First-principles data

gallium nitride, Mg–B defect pair (Mg_Ga–B_Ga), charge 0, spin 1/2, about C1 symmetry, nucleus: Ga with 4 N at 1.92 to 1.94 Å, 1.94 Å from the atom with the most spin | r²SCAN on HSE06 geometries | e²qQ/h for ⁶⁹Ga: 11.2 MHz | atomic spin population (Voronoi partitioning): -0.004 electrons
monoclinic gallium oxide, Sn–N defect pair (Sn_Ga–N_O), charge +1, spin 1/2, on the Ga site with 6 O at a mean 2.00 Å and the O site with 3 Ga at a mean 1.87 Å, about Cs symmetry, nucleus: Ga with 6 O at 1.93 to 2.09 Å, 3.42 Å from the atom with the most spin | DD-PBE0 on HSE06 geometries | e²qQ/h for ⁶⁹Ga: 9.78 MHz | atomic spin population (Voronoi partitioning): -0.001 electrons